Computed values

Task: estimate the r2SCAN+D3(BJ) result for a neutral In-on-Sc antisite (site 3 of 3) in Sc5ZrIn4 (P4/mmm) (40-atom cell).
Answer: DOS near E<sub>F</sub> (about ±0.4 eV) 0.743 states/eV per atom

Task: estimate the HSE result for Sn<sub>3</sub>PdInNi<sub>6</sub>Sb (Pmm2, No. 25).
Answer: DOS near E<sub>F</sub> (about ±0.4 eV) 0.402 states/eV per atom and Ni<sub>6</sub>In<sub>2</sub>Sn<sub>3</sub>Sb–Ni<sub>6</sub>Pd<sub>2</sub>Sn<sub>3</sub>Sb mixing energy (Pmm2 endmembers as reference) -14.93 meV atom⁻¹

Q: What does HSE give for N substituting for O in Na2LaO6I (R-3) (1 in 18)?
A: The computed largest eigenvalue gap in the neighborhood of the Fermi level is 2.497 eV, the computed energy gap between occupied and unoccupied states is 2.497 eV, the net spin magnetisation per cell is 1 μ_B and the largest local magnetic moment (spin contribution) is 0.701 μ_B.

Q: What does vdW-DF-cx give for the (111) surface of MnSb2 (Pa-3) (3.7 Å film)?
A: The DOS near E<sub>F</sub> (about ±0.4 eV) is 0.518 states/eV per atom, the spin polarization near the Fermi level is -30.49 % and the largest local magnetic moment (spin contribution) is 3.271 μ_B.

Q: What does HSE give for selenium substituting for sulfur (site 1 of 3) in GaMnLa<sub>3</sub>S<sub>7</sub> (P6<sub>3</sub>, No. 173) (1 in 14) (remark: not the ground state)?
A: The energy of substitution is 0.4 eV.

Q: What does BEEF-vdW give for a neutral aluminum antisite on the platinum site in Al<sub>3</sub>PtTi<sub>2</sub> (P6<sub>3</sub>/mmc, No. 194) (36-atom cell)?
A: The DOS near E<sub>F</sub> (about ±0.4 eV) is 0.867 states/eV per atom, the spin polarization near the Fermi level is -6.37 % and the largest local magnetic moment (spin contribution) is 0.345 μ_B.

Task: estimate the HSE result for a neutral missing oxygen atom (site 4 of 4) in ordered Mg<sub>0.125</sub>Cd<sub>0.125</sub>Zn<sub>0.75</sub>O (P3m1, No. 156) (32-atom cell, from the pure elements) (remark: doubtful: it includes the strain energy of another functional's geometry).
Answer: energy of formation 3.4 eV

Task: estimate the MEAM (force field) result for MnFe<sub>2</sub> (P-3m1, No. 164).
Answer: G<sub>VRH</sub> 77.22 GPa, Young's modulus (Voigt–Reuss–Hill average) 197.2 GPa, stiffness matrix element C11 259.5 GPa, stiffness matrix element C12 79.35 GPa, stiffness matrix element C13 83.78 GPa and stiffness matrix element C33 318.7 GPa

Q: What does HSE give for sulfur substituting for oxygen (next to 1 Mg and 3 Mo) in Mo<sub>2</sub>MgO<sub>5</sub> (Cmcm, No. 63) (1 in 30) (remark: doubtful: the cell isn't fully relaxed)?
A: The energy of substitution is 0.5 eV.

Q: What does MACE-MPA-0 (machine-learned potential) give for lead substituting for magnesium in InMg<sub>2</sub>SrGe (I4mm, No. 107) (1 in 10)?
A: The energy of substitution is 0.6 eV.

Task: estimate the GGA-PBEsol result for molybdenum substituting for titanium in ordered TiTa<sub>0.5</sub>Nb<sub>0.5</sub>Co<sub>6</sub> (P4/mmm, No. 123) (1 in 4).
Answer: length of lattice vector a 7.122 Å, lattice parameter c 3.556 Å, average bond length at the dopant site (12 nearest neighbors) 2.495 Å and relative change in volume per atom 0.123 %

Task: estimate the HSE result for BiTb<sub>2</sub>O<sub>2</sub> (I4/mmm, No. 139).
Answer: net magnetic moment μ 2.4 Bohr magnetons per atom